a mean-field microkinetic model on r²SCAN+rVV10//rev-vdW-DF2 (worse than guessing on published processes) predicts that thermal ALD of Ti5Si3 on Si/Ti-terminated Ti5Si3(0001) from TiCpCl3, then SiH4, then H2 (doses: 10 Pa for 2 s then 100 Pa for 10 s then 100 Pa for 10 s, with 5 s purges) (remark: this model missed its lab check; the model has no sink for the precursor's carbon, so any that stays limits growth; no growth of Ti5Si3; that may be false, as this functional puts deposition too far uphill) has a net Si GPC at 100 °C of 0.00 atoms/nm² and a net Ti GPC at 100 °C of 0.00 atoms/nm². a mean-field microkinetic model on RPBE//rev-vdW-DF2 (worse than guessing on published processes) predicts that thermal atomic layer deposition of TiSi2 from TiBr4 followed by SiHCl3 and then H2 on the Si/Ti-terminated (131) surface of C54-TiSi2 (indexed with a < b < c) (doses: 10 Pa for 2 s then 100 Pa for 10 s then 100 Pa for 10 s, with 5 s purges) (remark: this model missed its lab check; some by-products' volatility is assumed; etching; that may be false, as this functional puts deposition too far uphill; the amount may depend on the film's assumed reach) has a net Si GPC at 400 °C of -8.6 atoms/nm² and a net Ti GPC at 400 °C of -4.3 atoms/nm².